r2SCAN meta-GGA run on LiTlO2 in I4_1/amd, tetragonal finished: mass density = 8.46 g cm⁻³, energy above the convex hull of competing phases = 33 meV per atom, E_coh = 3.57 eV/atom
r2SCAN+U run on perovskite SmMnO3 finished: mass density = 7.12 g cm⁻³, energy above the convex hull of competing phases = -56 meV per atom
r2SCAN meta-GGA run on Sr2IrH5 in I4mm finished: mass density = 5.57 g cm⁻³, energy above the convex hull of competing phases = -47 meV per atom, E_coh = 3.50 eV/atom; vs experimental value: Sr2IrH5 (fluorite-type metal lattice, Fm-3m): density 5.46 g/cm³
optB86b-vdW run on Si6HBr in R3m, rhombohedral finished: mass density = 2.47 g cm⁻³, energy above the convex hull of competing phases = 32 meV per atom
r2SCAN meta-GGA run on NaAuO2 in C2/c, monoclinic finished: mass density = 6.90 g cm⁻³, energy above the convex hull of competing phases = 62 meV per atom, E_coh = 3.36 eV/atom
r2SCAN+rVV10 run on TaBS in R-3m, rhombohedral finished: mass density = 8.85 g cm⁻³, energy above the convex hull of competing phases = -36 meV per atom, E_coh = 6.95 eV/atom, electronic density of states at the Fermi level N(E_F) = 0.15 per eV per atom
r2SCAN meta-GGA run on CsScSiO4 in F-43m, cubic finished: mass density = 3.17 g cm⁻³, energy above the convex hull of competing phases = 17 meV per atom, E_coh = 6.08 eV/atom
HSE06 hybrid DFT run on Sr3Fe2TeO9 in P-3c1, trigonal finished: mass density = 5.80 g cm⁻³